We ran HSE03 on CsCl-type NiAl and found that its theoretical band gap is 0.00 eV. As measured, NiAl (Pm-3m) has a band gap of 0 eV (CsCl structure, metallic, no gap).
When TaTiNb4Si4 (space group P4/m) ((001) plane strained biaxially by +1%, remaining dimensions unchanged) is calculated with rev-vdW-DF2, the density of states within about 0.2 eV of the Fermi level is 0.565 states/eV per atom.
When Ca2CoPtN (space group P4/mmm) is calculated with r²SCAN, the elastic constant C33 is 349.7 GPa, the elastic constant C44 is 34.84 GPa, the Drude plasma energy (mean over directions) is 3.857 eV, the Drude plasma energy (in the basal plane) is 1.739 eV, the Drude plasma energy (along c) is 6.212 eV and the resistivity times mean free path, ρλ (mean over directions) is 18.35 10⁻¹⁶ Ω m².
We ran r²SCAN on Ge2N2O (space group Imm2) (+1.6% biaxial strain in the (001) plane, other dimensions held) and found that its mean distance to the nearest neighbour is 1.797 Å, its shortest distance from Ge to its first shell of neighbours is 1.766 Å and its longest distance from Ge to its first shell of neighbours is 1.852 Å.
When Na2Al2SeS3 (space group P1) is calculated with GGA-PBEsol, the longitudinal speed of sound in a polycrystal is 4.028 km/s, the transverse speed of sound in a polycrystal is 2.352 km/s and the elastic Debye temperature is 276.5 K.
When Ni4TeS3 (space group Pm) (uniaxially strained by +0.75% along [100]) is calculated with r²SCAN+rVV10, the volume is 17.1 Å³ per atom.
When Ta5Pt (space group Cmmm) is calculated with HSE12s, the density of states within about 0.2 eV of the Fermi level is 0.644 states/eV per atom, the shear modulus (Hill average) is 69.50 GPa, the Young's modulus (Hill average) is 189.3 GPa, the Poisson's ratio (Hill average) is 0.362, the longitudinal speed of sound in a polycrystal is 4.277 km/s and the transverse speed of sound in a polycrystal is 1.991 km/s.
We ran GGA-PBEsol on MgNbCu4 (space group F-43m) and found that its resistivity at 300 K is 44.4 μΩ cm.
When CoV2S6 (space group C2/m) (in the unit cell of MnV2S6) is calculated with HISS, the largest spin moment on one atom is 1.074 μB.
When NbGa3 (space group I4/mmm) (+1.6% uniaxial strain along [001]) is calculated with BEEF-vdW (remark: doubtful), the Drude plasma energy (mean over directions) is 2.222 eV and the Drude plasma energy (along c) is 2.366 eV.
When Mg2SnPb3As4 (space group Pm) is calculated with GGA-PBEsol, the volume is 25.3 Å³ per atom.
When LaYPd2O5 (space group Pm) is calculated with SevenNet-0 (machine-learned potential), the bulk modulus is 121 GPa.